Calculated properties

oxygen vacancy (V_O) close to the interface between amorphous SiO₂ and amorphous InGaZnO₄ (model 2), 5.4 Å into the amorphous SiO2 from interface 1, total charge 0, reaction: Si-Si + H2 → Si-H + H-Si; HISS + transition-state theory with a kT/h prefactor (remark: one path at one site in one model; may include a change elsewhere in the stack; not checked against measurements); log10 of the zero-point-corrected forward rate per second (at 125 °C) -17.6; log10 of the zero-point-corrected forward rate per second (at 400 °C) -4.9; log10 of the zero-point-corrected reverse rate per second (at 125 °C) -22.5; log10 of the zero-point-corrected reverse rate per second (at 400 °C) -7.8
the product complex of the gas-phase abstraction PtCl2(CO)2 + H → PtCl(CO)2 + HCl, doublet; ωB97M-V//ωB97X-D3(BJ) (remark: not checked against measurements; strong spin-orbit coupling is left out); enthalpy at 298 K relative to the separated reactants -127.5 kJ/mol
elementary step Rh(CH₂CHCH₂)* + O* → Rh(CH₂CHCH)* + OH* on Rh(111); RPBE//rev-vdW-DF2 (remark: this method puts whole depositions too far uphill); reaction energy (each species adsorbed separately) 0.61 eV
an isolated pair of neutral H and Ir atoms, lowest electronic state found, relative to the separate atoms; scalar-relativistic r2SCAN (remark: not checked against measurements); interaction energy (0.07 Å apart) 8347.0 eV; interaction energy (0.1 Å apart) 4750.6 eV; interaction energy (0.125 Å apart) 3248.3 eV; interaction energy (0.15 Å apart) 2321.4 eV; interaction energy (0.2 Å apart) 1287.7 eV; interaction energy (0.25 Å apart) 783.3 eV